Calculated properties

Task: estimate the r2SCAN meta-GGA result for AgNbP2O8 (#12).
Answer: EFG tensor eigenvalue V_zz for Ag -17.7 ×10²¹ V/m², quadrupole asymmetry parameter for silver 0.02, EFG tensor eigenvalue V_zz for Nb 3.19 ×10²¹ V/m², quadrupole asymmetry parameter for niobium 0.64, magnitude of the Nb quadrupole coupling constant 24.6 MHz and maximum niobium nuclear quadrupole resonance (NQR) frequency 3.97 MHz

Q: What does r2SCAN meta-GGA give for La2RhIr3 (R-3m)?
A: The EFG tensor eigenvalue V_zz for La is -1.71 ×10²¹ V/m², the quadrupole asymmetry parameter for lanthanum is 0.00, the magnitude of the La quadrupole coupling constant is 8.54 MHz, the maximum lanthanum nuclear quadrupole resonance (NQR) frequency is 1.83 MHz, the EFG tensor eigenvalue V_zz for Rh is -9.76 ×10²¹ V/m² and the quadrupole asymmetry parameter for rhodium is 0.00.

Task: estimate the r2SCAN meta-GGA result for HfO2 (P42/nmc).
Answer: EFG tensor eigenvalue V_zz for Hf 15.5 ×10²¹ V/m², quadrupole asymmetry parameter for hafnium 0.00, magnitude of the Hf quadrupole coupling constant 1264 MHz, maximum hafnium nuclear quadrupole resonance (NQR) frequency 271 MHz, EFG tensor eigenvalue V_zz for O 0.86 ×10²¹ V/m² and quadrupole asymmetry parameter for oxygen 0.23

Q: What does r2SCAN meta-GGA give for Ga2Nb4CN (#164)?
A: The EFG tensor eigenvalue V_zz for N is -0.57 ×10²¹ V/m², the quadrupole asymmetry parameter for nitrogen is 0.00, the magnitude of the N quadrupole coupling constant is 0.280 MHz and the maximum nitrogen nuclear quadrupole resonance (NQR) frequency is 0.210 MHz.

Q: What does r²SCAN+U+rVV10 give for CrScNaCl6 (#15)?
A: The EFG tensor eigenvalue V_zz for Na is -0.47 ×10²¹ V/m², the quadrupole asymmetry parameter for sodium is 0.05, the magnitude of the Na quadrupole coupling constant is 1.17 MHz, the maximum sodium nuclear quadrupole resonance (NQR) frequency is 0.586 MHz, the EFG tensor eigenvalue V_zz for Sc is 1.61 ×10²¹ V/m² and the quadrupole asymmetry parameter for scandium is 0.15.

Task: estimate the r2SCAN meta-GGA result for Al3Pd2MnTi3 (#189).
Answer: EFG tensor eigenvalue V_zz for Al 0.83 ×10²¹ V/m², quadrupole asymmetry parameter for aluminum 0.29, magnitude of the Al quadrupole coupling constant 2.95 MHz and maximum aluminum nuclear quadrupole resonance (NQR) frequency 0.872 MHz

Q: What does r2SCAN meta-GGA give for Ga2Sc2Y2O (#139)?
A: The EFG tensor eigenvalue V_zz for Ga is -0.83 ×10²¹ V/m², the quadrupole asymmetry parameter for gallium is 0.00, the magnitude of the Ga quadrupole coupling constant is 3.42 MHz, the maximum gallium nuclear quadrupole resonance (NQR) frequency is 1.71 MHz, the EFG tensor eigenvalue V_zz for O is 2.51 ×10²¹ V/m² and the quadrupole asymmetry parameter for oxygen is 0.00.

Q: What does r2SCAN meta-GGA give for RuWB (#62)?
A: The EFG tensor eigenvalue V_zz for B is -0.46 ×10²¹ V/m², the quadrupole asymmetry parameter for boron is 0.66, the magnitude of the B quadrupole coupling constant is 0.453 MHz and the maximum boron nuclear quadrupole resonance (NQR) frequency is 0.242 MHz.

Q: What does r²SCAN+U give for CoMnGaO4 (P4122)?
A: The EFG tensor eigenvalue V_zz for Co is -1.67 ×10²¹ V/m², the quadrupole asymmetry parameter for cobalt is 0.49, the magnitude of the Co quadrupole coupling constant is 17.0 MHz, the maximum cobalt nuclear quadrupole resonance (NQR) frequency is 3.55 MHz, the EFG tensor eigenvalue V_zz for Mn is -4.50 ×10²¹ V/m² and the quadrupole asymmetry parameter for manganese is 0.59.

Q: What does r²SCAN+rVV10 give for C3H14F5N (#2)?
A: The EFG tensor eigenvalue V_zz for N is -2.18 ×10²¹ V/m², the quadrupole asymmetry parameter for nitrogen is 0.12, the magnitude of the N quadrupole coupling constant is 1.08 MHz and the maximum nitrogen nuclear quadrupole resonance (NQR) frequency is 0.839 MHz.

Q: What does r2SCAN meta-GGA give for Ti12Zn3Sn (Pmmm)?
A: The EFG tensor eigenvalue V_zz for Sn is 1.64 ×10²¹ V/m² and the quadrupole asymmetry parameter for tin is 0.27.

Q: What does r2SCAN meta-GGA give for SrSiN2 (I-42d)?
A: The EFG tensor eigenvalue V_zz for Sr is 7.24 ×10²¹ V/m², the quadrupole asymmetry parameter for strontium is 0.00, the magnitude of the Sr quadrupole coupling constant is 53.4 MHz, the maximum strontium nuclear quadrupole resonance (NQR) frequency is 8.90 MHz, the EFG tensor eigenvalue V_zz for Si is 1.52 ×10²¹ V/m² and the quadrupole asymmetry parameter for silicon is 0.00.

Q: What does r2SCAN meta-GGA give for NiSc3Y3Te2 (#189)?
A: The EFG tensor eigenvalue V_zz for Y is 5.22 ×10²¹ V/m², the quadrupole asymmetry parameter for yttrium is 0.84, the EFG tensor eigenvalue V_zz for Sc is -1.56 ×10²¹ V/m², the quadrupole asymmetry parameter for scandium is 0.49, the magnitude of the Sc quadrupole coupling constant is 8.32 MHz and the maximum scandium nuclear quadrupole resonance (NQR) frequency is 1.74 MHz.

Q: What does r2SCAN meta-GGA give for Be3Co (#139)?
A: The EFG tensor eigenvalue V_zz for Co is -9.26 ×10²¹ V/m², the quadrupole asymmetry parameter for cobalt is 0.00, the magnitude of the Co quadrupole coupling constant is 94.0 MHz and the maximum cobalt nuclear quadrupole resonance (NQR) frequency is 20.2 MHz.

Task: estimate the r2SCAN meta-GGA result for Pd2Ni13 (#2).
Answer: EFG tensor eigenvalue V_zz for Pd 2.40 ×10²¹ V/m², quadrupole asymmetry parameter for palladium 0.24, magnitude of the Pd quadrupole coupling constant 38.3 MHz and maximum palladium nuclear quadrupole resonance (NQR) frequency 11.4 MHz

Q: What does r²SCAN+U+rVV10 give for BaAgMnCl6 (P-31c)?
A: The EFG tensor eigenvalue V_zz for Mn is -0.68 ×10²¹ V/m², the quadrupole asymmetry parameter for manganese is 0.00, the magnitude of the Mn quadrupole coupling constant is 5.40 MHz, the maximum manganese nuclear quadrupole resonance (NQR) frequency is 1.62 MHz, the EFG tensor eigenvalue V_zz for Cl is 14.3 ×10²¹ V/m² and the quadrupole asymmetry parameter for chlorine is 0.40.